| formula | symmetry | functional | remark | formation energy [eV/atom] |
|---|---|---|---|---|
| AuCuS | Cmcm, #63 | MACE-MPA-0 (machine-learned potential) | - | -0.09 |
| Cd2PtAg | P4/mmm, #123 | SCAN+rVV10 | - | -0.20 |
| CaHfNb2B8 | Immm, #71 | r2SCAN+SOC | - | -0.75 |
| Fe2SnPb | Imm2, #44 | r2SCAN | - | 0.20 |
| Y2IrIn | P4/mmm | HSE06 | doubtful: it includes the strain energy of another functional's geometry | -0.76 |
| ZnMoSe4 | P2/c, #13 | LDA | doubtful: it includes the strain energy of another functional's geometry | -0.23 |
| Li2CaO2 | P-3m1, #164 | r2SCAN | - | -2.50 |
| Mo4IrRh3 | I4/mmm, #139 | LDA | doubtful: it includes the strain energy of another functional's geometry | -0.23 |
| RhAu3 | Pm-3m, #221 | MS2 | - | 0.17 |
| LaRhP | P-6m2, #187 | HSE06 | doubtful: it includes the strain energy of another functional's geometry | -1.42 |
| Mg2SnGeSe6 | R3, #146 | MS2 | doubtful: it includes the strain energy of another functional's geometry | -0.65 |
| Na3TaS4 | I-42m, #121 | PBEsol | - | -1.09 |
| Zn2AlGaP2O2 | Pc, #7 | r2SCAN | - | -1.10 |
| NaBiS2 | Pm | PET-OMat-S (machine-learned potential) | - | -0.68 |
| HfThBr8 | I-4m2 | HSE06 | - | -1.69 |
| HfTi3Ir4 | Imm2, #44 | PBEsol | - | -0.84 |
| Ti2SnGeO8 | Cmmm, #65 | r2SCAN | - | -2.60 |
| Zr3Co4Zn | R-3m, #166 | LDA | doubtful: it includes the strain energy of another functional's geometry | -0.30 |
| AgGa4AlTe8 | P-42m, #111 | r2SCAN | - | -0.40 |
| Ni2InSn | P4/mmm, #123 | MS-B86bl | doubtful: it includes the strain energy of another functional's geometry | -0.09 |
| LuRuSn | P4/nmm, #129 | PET-OMat-S (machine-learned potential) | - | -0.54 |
| Cu3BiSe4 | I-42m, #121 | optB88-vdW | doubtful: it includes the strain energy of another functional's geometry | -0.18 |
| NaMg4SbBi2 | P4/mmm | r2SCAN | - | -0.42 |
| wolframite-type GaTaO4 | P2/c | LDA | doubtful: it includes the strain energy of another functional's geometry | -2.83 |
| Ag2GeSSe2 | Cmc2_1, #36 | HSE06 | - | -0.28 |
| ScZnPO | P4/nmm, #129 | LDA | doubtful: it includes the strain energy of another functional's geometry | -1.86 |
| ScGaAl2N4 | P-42m | WC | doubtful: it includes the strain energy of another functional's geometry | -1.20 |
| ZrAl2Mn3 | P4/mmm | r2SCAN | - | -0.23 |
| NaMg4As3 | R-3m | mBEEF | - | -0.72 |
| AgCuPS4 | I-4, #82 | OFR2 | doubtful: it includes the strain energy of another functional's geometry | -0.24 |
| GeSi7C8 | F-43m, #216 | PBEsol+D3(BJ) | doubtful: it includes the strain energy of another functional's geometry | -0.20 |
| SnSi3Ge4 | R3m, #160 | HSE06 | doubtful: it includes the strain energy of another functional's geometry | 0.07 |